Simulation summary

MoP (P-6m2), (11-20) surface, 8.0 Å film | PBE (remark: doubtful: it includes the strain energy of another functional's geometry) | γ_surf 2.4 J/m2
HfZrTiN3 (P3m1), (11-20) surface, 9.4 Å film | PBEsol | γ_surf 2.8 J/m2
GaInN2 (R-3m, rhombohedral) | PBEsol | E_f 0.0 eV/atom
W2Mo3Si3 (Ibam, orthorhombic), Bi-for-Si substitution (next to 4 Mo, 2 Si and 4 W), doped with 16.7% bismuth | PBE | electronic DOS in a window of about ±0.4 eV centered on the Fermi energy 0.653 states/eV per atom
rutile-type VF2, C-for-F substitution, biaxial ε_∥ = +0.5% on (001), doping level 1/16 | PW91 | net spin magnetization integrated over the cell 21 μB | maximum local spin moment 2.674 μB
2H-PbI2, free-standing 2D crystal, 3-layer slab | PBEsol | calculated lowest direct bandgap 2.242 eV [experiment: bulk PbI2 (P-3m1): band gap 2.4 eV (approximate)]
H2ZnO2 (P-3m1, trigonal), free-standing 2D crystal, 1-layer slab | PBEsol+D3(BJ)+U | electron affinity 1.4 eV
InScN2 (Cm), (010) surface, 3.5 Å film | r2SCAN+D3(BJ)-ATM | calculated lowest direct bandgap 1.718 eV
InSb (110), d_slab = 4.7 Å | r2SCAN | ionization potential 5.0 eV [experiment: ionisation energy 4.77 eV (single crystal, (110) face, photoelectric threshold)]
ScHO2 (Cmc21, orthorhombic), free-standing 2D crystal, 2-layer slab | HSE06 | calculated band gap E_g 5.4 eV
CoAgIr (100) (Imm2, orthorhombic), d_slab = 5.4 Å | PBEsol (remark: doubtful) | spin polarization near the Fermi level -53.82 %
GaAl2PAs2 (Cm, monoclinic), neutral missing Al atom (next to 2 As and 2 P), 36-site supercell | r2SCAN+D4 (remark: doubtful: the moment doesn't fit the electron count, so bands are partly filled on this k-mesh) | calculated largest gap near E_F 1.325 eV | calculated HOMO-LUMO gap 0.000 eV
LuScSiGeO7 (P1, triclinic) | PBEsol | CBM effective mass 0.49 mₑ
PbBrI (R3m, rhombohedral), free-standing 2D crystal, 2-layer slab | LDA (remark: doubtful) | ionization potential 6.2 eV
Si4Ge3C (P-43m, cubic) | LDA | atomic volume 17 Å^3/atom
Ga3AlSbPAs2 (Pm, monoclinic) | r2SCAN (remark: doubtful) | m_h* (harmonic average over directions) 0.298 mₑ